{"compound": "P63/m Si3N4(10-10) on R-3m RbLaS2(0001)", "method": "r2SCAN+rVV10", "work of separation [J/m²]": 0.471, "shortest interfacial contact distance [Å]": 2.78, "interfacial dipole shift [eV]": 3.05}
{"compound": "cubic TiPtGe (110)/orthorhombic Ca2Ge (011) heterojunction", "method": "r2SCAN+rVV10 with HSE06 band edges", "hole barrier from TiPtGe into Ca2Ge [eV]": -0.410, "electron barrier from Ca2Ge into TiPtGe [eV]": 0.400}
{"compound": "trigonal Te (10-10)/monoclinic Ga2O3 (100) heterojunction", "method": "r2SCAN+rVV10 with HSE06 band edges", "hole barrier from Te into Ga2O3 [eV]": 3.61, "electron barrier from Ga2O3 into Te [eV]": -0.149}
{"compound": "tetragonal YSi2 (001)/defect chalcopyrite ZnAl2Se4 (001), fit 2", "method": "r2SCAN+rVV10", "shortest interfacial contact distance [Å]": 2.45, "interfacial dipole shift [eV]": -1.07}
{"compound": "hexagonal NbB2 (0001)/fcc Rh (111)", "method": "r2SCAN+rVV10", "work of separation [J/m²]": 6.03, "shortest interfacial contact distance [Å]": 2.44, "contact potential [eV]": -0.600}
{"compound": "orthorhombic TiSi (110)/fcc Au (111)", "method": "r2SCAN+rVV10", "work of separation [J/m²]": 2.62, "shortest interfacial contact distance [Å]": 2.45, "contact potential [eV]": -1.18}
{"compound": "tetragonal Nb5Si3 (110)/brownmillerite-type Ca2Al2O5 (010)", "method": "r2SCAN+rVV10", "remark": "this method failed a lab check: work of separation", "work of separation [J/m²]": 2.18}
{"compound": "I4/mmm SnF4(001) on Fd-3m Ge(100)", "method": "r2SCAN+rVV10 with HSE06 band edges", "hole barrier from SnF4 into Ge [eV]": -6.03, "electron barrier from Ge into SnF4 [eV]": -1.15}